DFT results

Compound; Space group; Theory; Optical absorption per unit volume of a small spherical particle in water between 400 and 700 nm [μm²/μm³]; Optical absorption per unit volume of a small spherical particle in water between 700 and 1350 nm [μm²/μm³]
Au3IrSc4; P4/mmm; r2SCAN meta-GGA; 26; 7.7
LaScCu2As4; P4mm; r2SCAN meta-GGA; 14; 6.2
Pt7YGe2; I4/mmm; r2SCAN meta-GGA; 12; 5.3
InSbTe2; R3m; r2SCAN+rVV10; 8.4; 1.7